DFT results

Task: estimate the r²SCAN result for cubic double perovskite barium iron molybdate ((110)-plane biaxial strain: -1.6%).
Answer: mass per unit volume 6.746 g/cm^3, nearest-neighbor distance averaged over all atoms 2.127 Å, min. Mo–1NN distance 1.940 Å, distance from molybdenum to the furthest atom in its first coordination sphere 1.951 Å and strain along the (110) plane normal 1.145 %